Calculated properties

r²SCAN+rVV10 predicts that the band of the rock of CH3 bonded to Si (the 2nd highest in wavenumber of 3 such; one mode per cell) at the reacting site after the step O-H* + SiMe3(OEt) → O-SiMe2(OEt)* + CH4 on Q³ α-cristobalite SiO2(101) surface (4.9 SiOH nm⁻²) (1.6 nm² cell) (remark: such values missed their lab check in r2SCAN+rVV10; the product may have lower forms) has a harmonic wavenumber of 732 cm-1 and a harmonic wavenumber with D in place of H of 568 cm-1.